r2SCAN+D3(BJ) gives Ta3SBr7 (Cm) (uniaxial strain ε = -1.5% along [010]) a cell volume per atom of 24.9 Å^3/atom.